monoclinic HfO₂(1̄11) bearing 2.3 terminal and 2.3 bridging OH groups per nm², after uptake of 1.5 HF per nm², removal of one surface atom as H2O(g), 1.31 nm^2 surface supercell by r2SCAN+rVV10 (remark: not checked against measurements; an upper bound) → removal energy (at the easiest site found, with any ligands taken from the surface) 1.33 eV
one K atom on suspended single-layer 1H-WSe₂ with one O substituting for Se on the upper side, relaxed adsorption geometry, approach from above by r2SCAN+rVV10 (remark: the spin state depends on the k-mesh) → Hirshfeld moment of K 0.00 μB, net spin moment 1 μB
gaseous Ga(SiH3), name: (silyl)gallium by binary-encounter-Bethe (BEB) theory on Hartree-Fock orbitals with an ωB97M-V threshold (remark: not checked against measurements) → electron-impact ionization rate coefficient (Maxwellian electrons, kT = 2 eV) 8.7e-16 m³/s, electron-impact ionization rate coefficient (Maxwellian electrons, kT = 3 eV) 4.6e-15 m³/s, electron-impact ionization rate coefficient (Maxwellian electrons, kT = 5 eV) 2.1e-14 m³/s, electron-impact ionization rate coefficient (Maxwellian electrons, kT = 10 eV) 8.2e-14 m³/s
monoclinic As2Se3 (space group P21/c), Mo on As's site, on the 4e site with 3 Se neighbours at a mean 2.43 Å by DD-RSH-CAM → distance from the Mo atom to its nearest neighbour, Se (charge -1) 2.48 Å, displacement of the Mo atom from the lattice site (charge -1) 0.73 Å
the aqueous oxidation of the Si-H bond of Si(OH)2F-H by peracetic acid, 3 further explicit waters, etchant at 1 mol/L, multistep oxidation by ωB97M-V/C-PCM//B3LYP-D4 (remark: this method missed its lab check) → Gibbs energy of the reactant complex relative to the separated reactants (25 °C) 19.5 kJ/mol, Gibbs energy of the first transition state relative to the separated reactants (Si-O forms and H transfer, 25 °C) 53.9 kJ/mol, Gibbs energy of the intermediate relative to the separated reactants (adduct, 25 °C) 46.5 kJ/mol, Gibbs energy of the product complex relative to the separated reactants (25 °C) -435.2 kJ/mol
wurtzite-type Al₀.₇₅Sc₀.₂₅N containing O at 6.25% of anion sites and charge-balancing cation vacancies at 2.08% of cation sites, zero stress, one Al₃₅Sc₁₂N₄₅O₃ SQS supercell, coherent switching path through the planar layered-hexagonal structure by LDA → spontaneous polarization (half the charge switched along c) 112.6 μC/cm²
InGaZnO₄ (space group P2/m), F_O-Fᵢ, Ga and Zn ordered in rows, charge +2, spin 1, on the O site with 2 Ga and 2 Zn at a mean 1.99 Å, about C1 symmetry, nucleus: F with 1 Ga at 1.84 Å, part of the defect, 5.86 Å from the atom with the most spin by HSE (remark: the defect's images may have set the spin's place) → net spin on the atom (in its Voronoi cell) 0.001 electrons, net p spin on the atom (in its PAW sphere) 0.001 electrons
wurtzite CdS (space group P63mc), interstitial Si by r2SCAN+rVV10 with HSE06 band edges (remark: a lower state may be missing; the guest may have taken a host atom's site; an unsure finite-size correction) → transition level above valence band (+4/+2) 0.88 eV, transition level below conduction band (+4/+2) 1.35 eV